DFT results

Task: estimate the LDA result for an I substitutional on Se (next to 3 Zr) in PtSe2Te2Zr (space group P3m1, trigonal) (on 1 of 8 sublattice sites).
Answer: density of states within about 0.4 eV of the Fermi energy 0.330 states/eV per atom

Task: estimate the r²SCAN result for a neutral Al-on-Cu antisite (next to 8 Cu) in VCu5Al2 (space group Pmmm) (32-atom cell).
Answer: density of states within about 0.4 eV of the Fermi energy 0.315 states/eV per atom, net spin magnetic moment per cell 0.000 Bohr magnetons and maximum local spin moment 1.972 Bohr magnetons

Q: What does r²SCAN+rVV10 give for Pt4Ru5 (space group I4/mmm, tetragonal)?
A: The density of states within about 0.4 eV of the Fermi energy is 0.909 states/eV per atom.

Q: What does r²SCAN+SOC give for Al9Ti2W (space group Fmmm, orthorhombic)?
A: The density of states within about 0.4 eV of the Fermi energy is 0.277 states/eV per atom.

Q: What does PBEsol give for a Mg substitutional on Ti (10-fold site) in Cu4Ti3 (space group I4/mmm, tetragonal) (on 1 of 15 sublattice sites)?
A: The density of states within about 0.4 eV of the Fermi energy is 0.558 states/eV per atom, the net spin magnetic moment per cell is 0.000 Bohr magnetons and the maximum local spin moment is 0.000 Bohr magnetons.

Task: estimate the r²SCAN+SOC result for Mg3Ir2ZnSi2 (space group P3m1).
Answer: density of states within about 0.4 eV of the Fermi energy 0.220 states/eV per atom

Q: What does PBEsol give for HfP6Zr5 (space group C2/m, monoclinic)?
A: The density of states within about 0.4 eV of the Fermi energy is 0.497 states/eV per atom.

Task: estimate the LDA result for a Rb substitutional on Sr (site 2 of 3) in FeMn2O9Sr3 (space group P3m1, trigonal) (on 1 of 9 sublattice sites).
Answer: density of states within about 0.4 eV of the Fermi energy 0.402 states/eV per atom, spin polarization ratio near the Fermi energy 19.78 %, net spin magnetic moment per cell 11.09 Bohr magnetons and maximum local spin moment 2.571 Bohr magnetons